Computed values

(010) ordered Zr$_{0.5}$Ti$_{0.5}$Si surface in P2$_{1}$/m, 5.5 Å thin film by DFT-PBEsol → surface energy σ 2.06 J/m²